Simulation summary

| compound | case | theory | Mayer bond index of the additional O–Al bond joining the two reactants | Hirshfeld fragment charge (first reactant) [e] | α minus β electron population on the first reactant's atoms |
|---|---|---|---|---|---|
| the product complex of the gas-phase ligand exchange Co(acac)2 + AlH3 → CoH(acac) + AlH2(acac) | quartet; acac: acetylacetonate | ωB97X-D3(BJ) | 0.37 | 0.11 | 2.85 |